[r²SCAN+rVV10] single Mg adatom at a close-packed step of Ag(100) (remark: this method missed its lab check on metal adatoms): E_ads at the step foot (vs. free atom, negative = bound) = -2.124 eV
[r²SCAN+rVV10] a single Pd adatom at a close-packed step of Pt(100) (remark: this method missed its lab check on metal adatoms; the program warned about an electronic state): E_ads at the step foot (vs. free atom, negative = bound) = -4.439 eV
[RPBE] one Ir adatom at the triangular-microfaceted B step of the Re(0001) surface (remark: the same calculation in r2SCAN+rVV10 missed its lab check on metal adatoms): E_ads at the step foot (vs. free atom, negative = bound) = -6.681 eV
[r²SCAN+rVV10] a single Hf adatom at a B step (with a triangular microfacet) of Ti(0001) (remark: this method missed its lab check on metal adatoms; the adatom is metastable, as it's lower once it enters or rearranges the surface): E_ads at the step foot (vs. free atom, negative = bound) = -6.383 eV